DFT-PBE predicts that SnSi5 (P3m1) ((0001)-plane biaxial strain: +0.5%) has a lowest optical phonon at the zone centre (negative if imaginary) of 67.25 cm⁻¹.
SevenNet-0+D3(BJ) (machine-learned potential) gives CdHgSTe (P3m1) ([0001] axis strained uniaxially by -0.5%) a lowest optical phonon at the zone centre (negative if imaginary) of 22.43 cm⁻¹.
SevenNet-0 (machine-learned potential) gives TiNiGe2Si2 (F222) a lowest optical phonon at the zone centre (negative if imaginary) of -32.95 cm⁻¹.
SevenNet-0 (machine-learned potential) predicts that Li2ZnGe (Cmcm) has a lowest optical phonon at the zone centre (negative if imaginary) of 60.35 cm⁻¹.